Simulation summary

B2 AlTi (Pm-3m, cubic) | DFT (r2SCAN) | ρ<sub>calc</sub> 3.90 g/cm3 | E<sub>hull</sub> (compound itself excluded from the hull) 139 meV/atom | cohesive energy 4.44 eV per atom | density of states at the Fermi energy 1.01 per eV per atom [experiment: AlTi (L1_0, P4/mmm): cohesive energy 4.51 eV per atom; AlTi (P4/mmm): density 3.91 g/cm³]